## monoclinic ordered VI0.75Br1.25 [Cm, No. 8]
r2SCAN+D3(BJ) results
remark: not the ground state
mean separation ⟨d⟩ between iodine and its 3 closest neighbors: 2.821 Å
mean separation ⟨d⟩ between bromine and its 3 closest neighbors: 2.655 Å

## cubic Ba2RhTaO6 [Fm-3m, No. 225]
DFT-PBEsol results
remark: doubtful
average high-frequency dielectric constant: 6.746
directionally averaged lattice thermal conductivity κ_L at 300 K: 8.838 W/mK
average κ_L at 300 K (isotopically pure): 8.871 W/mK
long-wavelength index of refraction (isotropic average): 2.597

## tetragonal Zn2MgAl2 [I4/mmm, No. 139]
HISS results
density of electronic states g(E) within roughly 0.2 eV on either side of the Fermi level: 0.221 states/eV per atom

## TaAg [P4/mmm]
DFT (r2SCAN) results
density of electronic states g(E) within roughly 0.2 eV on either side of the Fermi level: 0.812 states/eV per atom
mean magnitude of the group velocity on the Fermi surface: 5.818 10⁵ m/s
free-carrier plasma energy averaged over all directions: 6.972 eV
basal-plane Drude plasma energy ħω_p: 7.737 eV
intraband plasma frequency ω_p (E ∥ c): 5.110 eV
mean ρ_0 × λ over crystal directions: 6.759 10⁻¹⁶ Ω m²

## trigonal Ge2Bi2S5 [P-3m1, No. 164]
r2SCAN+rVV10 results
mean atomic volume: 23.2 Å^3/atom

## orthorhombic ordered Hf0.5Ti0.5Ge2 [Amm2, No. 38]
DFT (LDA) results
formation energy: -0.55 eV per atom

## orthorhombic Ti3AlB4 [Pmmm, No. 47]
DFT-PBEsol results
Debye temperature from elastic constants: 978.0 K

## tetragonal Ag2AuTlTiS4 [P-42m, No. 111]
DFT (r2SCAN) results
remark: without LO-TO splitting
highest Γ-point phonon frequency: 391 cm⁻¹

## CdAlSbTe [Cm]
hybrid DFT (HSE06) results
lattice parameter a: 7.728 Å
lattice constant b: 4.462 Å
c: 7.854 Å
crystal density: 5.048 g/cm3
⟨d_NN⟩: 2.700 Å
mean separation ⟨d⟩ between aluminum and its 4 closest neighbors: 2.688 Å

## hexagonal Cu3Al5 [P-6m2, No. 187]
DFT-PBEsol results
density of electronic states g(E) within roughly 0.2 eV on either side of the Fermi level: 0.266 states/eV per atom

## SrCa3Ge4 [Cm], +2% uniaxial strain along [100], other dimensions held
DFT (r2SCAN) results
remark: without LO-TO splitting
highest Γ-point phonon frequency: 211 cm⁻¹

## orthorhombic AlWN3 [Ama2, No. 40]
TASK results
harmonic mean of the directional hole effective masses: 1.594 m_0